Crystal & Symmetry & Functional & Volume [Å³ per atom] \\
\hline
AlBN$_2$ & P$\bar{4}$m2, no. 115 & DFT-PBEsol & 8.0 \\